a-InGaO (In:Ga = 1:5), O atom (bonded to 3 Ga; 3.87 Å from the defect) at an O vacancy holding one H (charge -1; as H on metal; the missing O was bonded to 3 Ga; nearest metals Ga at 2.0 Å, Ga at 2.2 Å, Ga at 2.2 Å, Ga at 3.4 Å and In at 3.5 Å) by LAK on r2SCAN geometries (remark: such values missed their lab check; a learned potential made the glass; it may ionize in a larger cell; metals trap two of the electrons, and in HSE06 such forms are almost never as stable as charge +1) => oxygen-17 quadrupolar coupling C_Q 5.53 MHz
MoO2F2 adsorbed on Mo(110) precovered with 10.7 NH per nm², 1.12 nm² cell by optB88-vdW//rev-vdW-DF2 (remark: the same calculation in rev-vdW-DF2 missed its lab check on clean surfaces; the layer rearranges into a higher form than its reference, and a lower one may exist) => adsorption energy E_ads (negative = bound) -2.74 eV
elementary step *Al(N(CH3)2)Cl2 → *Al(N(CH3)2)Cl + *Cl on RuAl(110) (Al/Ru-terminated) by RPBE//rev-vdW-DF2 (remark: this method puts whole depositions too far uphill) => ΔE_rxn (species adsorbed separately) -0.03 eV
C on N's site with added H near the interface of SiO2 on the polar faces of GaN, 3.9 Å into the GaN from interface 1, the Ga face, (0001), of GaN against SiO2 by HISS (remark: one site in one model; shallow levels aren't counted) => charge state with minimum formation energy at the GaN VBM 1 e, most stable defect charge when the Fermi energy is at the bottom of the GaN conduction band 0.00 e
near-interface oxygen interstitial in SiO2/4H-SiC(11-20), 0.0 Å into the amorphous SiO2 from interface 1, bonded to 3 Si at charge +2, bonded to 2 Si at charge -2 by DFT-HSE06 (remark: one site in one model; the defect moves or rebonds away from this site) => net spin magnetic moment in charge state -1 1 Bohr magnetons, O–Si bond length, the shortest bond of the O atom, in charge state -1 1.580 angstrom, IAO charge on the oxygen atom (q = -1) -0.91 e, highest Hirshfeld atomic spin density, on C, q = -1 0.57 Bohr magnetons
(CH3)3CNH2 adsorbed on Ir(111) with a precoverage of 2.9 CH2CHCH2 nm⁻², 1.03 nm² cell by rev-vdW-DF2 => q_ads (Bader) 0.20 e, adsorbate-induced work function change -0.31 eV, top harmonic vibrational frequency of the adsorbed species 3370 1/cm
Ga diffusion in bulk Rh by RPBE (remark: the same calculation in r2SCAN missed its lab check) => Ga_Rh–V_Rh pair migration barrier 1.54 eV
Si2N2O (Cmc21), Ge on Si's site, net spin 1 μB at charge -1 and 0 μB at charge -2 by DFT-HSE06 (remark: one charge is never the lowest (negative U); it has rearranged away from the named sites; the same atoms are lower as another defect; one vibration describes it poorly; such values missed their lab check) => Huang–Rhys S of the final charge state -1 after a vertical transition at the geometry of charge state -2 65, accepting-mode phonon energy ħΩ for charge state -1, along the -1/-2 configuration coordinate 32 meV, Huang–Rhys S of the final charge state -2 after a vertical transition at the geometry of charge state -1 71, accepting-mode phonon energy ħΩ for charge state -2, along the -1/-2 configuration coordinate 25 meV, full width at half maximum of the emission band at 0 K for hole capture at charge -2 0.50 eV
V_O + H near the interface of a-HfO2 on a-Al2O3, 0.1 Å into the amorphous Al2O3 from interface 1 by DFT-HSE06 (remark: one site in one model; this method missed its lab check) => isotropic 177Hf hyperfine parameter at the most spin-polarized atom in charge state 0 -26.1 MHz
added boron atom in amorphous WSi2, in one cell, at the highest saddle of the easiest endless path, with nearby atoms Si 1.96, Si 2.03, W 2.16, W 2.28, W 2.50 Å away by DFT-r2SCAN (remark: a learned potential made the glass) => imaginary mode frequency of B, lowest of three, host atoms frozen 177 1/cm, frequency of the second-lowest of the three boron vibrational modes with the host held fixed 548 1/cm, boron vibrational wavenumber in the fixed host (highest of three modes) 755 1/cm
diamond (C), Si_C-Mg_C complex, charge -1, spin 1/2, about Cs symmetry, nucleus: C with 2 C at 1.44 to 1.45 Å, 1 Mg at 1.80 Å and 1 Si at 1.94 Å, with the most spin by DFT-HSE06 => A_iso(¹³C) 115 MHz, dipolar ¹³C hyperfine coupling constant T (A∥ = a_iso + 2T) 53.7 MHz, integrated spin magnetization in the atom's Voronoi volume 0.444 electrons, s-projected spin magnetization within the atom's PAW sphere 0.025 electrons, local p-channel spin population (PAW-sphere projection) 0.293 electrons
rearranged form of bare C54-TiSi2(001), after adsorbing 11.5 I per nm², reaction HI(g) → I(surface) + 1/2 H2(g), 1.57 nm² cell by r2SCAN+rVV10 (remark: not checked against measurements; a rebuilt layer, which a real surface needn't reach) => average reaction energy from zero to this coverage -1.23 eV
OH-terminated 4H-SiC(0001) (one OH per surface Si atom), Al atom (bonded to O and 2 C, and to O of the surface) of intact adsorbed AlMe2(OiPr), coverage 1.02 per nm² by HSE06 ΔSCF on r2SCAN+rVV10 geometries (remark: not checked against measurements; an idealized termination) => ΔBE(Al 2p3/2) vs. Al bonded to O and 2 C in AlMe2(OiPr) gas -1.56 eV
3C-GaP, Zn_Ga-Zn_Ga complex, charge -1, spin 1/2, about C2v symmetry, nucleus: P with 3 Ga at 2.34 to 2.36 Å and 1 Zn at 2.39 Å, 3.82 Å from the atom with the most spin, mean of 2 alike by DD-PBE0 on HSE06 geometries (remark: probably depends on the cell's size; the isotropic part lacks core polarization) => ³¹P isotropic hyperfine interaction a_iso 43.7 MHz, axial hyperfine parameter b of phosphorus-31 (with A∥ = a + 2b) 32.9 MHz
tetragonal CuAl2 (I4/mcm), defect pair of interstitial oxygen and off-center chlorine substituting for aluminum, θ phase structure, 96-site supercell, 5.88 Å apart, sharing no host neighbours, Cl beside 3 Al, O beside 4 Al by DFT-r2SCAN (remark: not checked against measurements; the lone Cl has another site of nearly the same energy; may include binding to the vacancy beside Cl; may not be converged with the k-mesh) => binding energy (positive for attraction) 0.046 eV
cubic Ni (Fm-3m), Vac_Ni-Mn_Ni complex, in the lowest form on its migration path by RPBE => on-site magnetic moment of the solute 3.3 Bohr magnetons, ΔM_tot (defective minus pristine cell) 1.9 Bohr magnetons